Simulation summary

a mean-field microkinetic model on r2SCAN+rVV10//rev-vdW-DF2 (worse than guessing on published processes) predicts that thermal atomic layer deposition of Ir on Ir(100) using Ir(CH₂CHCH₂)₃, O₂ and H₂, pulsed in that order (doses: 10 Pa for 2 s then 100 Pa for 10 s then 100 Pa for 10 s, with 5 s purges) (remark: this model missed its lab check; the model has no sink for the precursor's carbon, so any that stays limits growth; near this end, the cycles swing, perhaps falsely, and their mean is taken) has a T_min of the ALD window (scan range 50–400 °C) of 100 °C.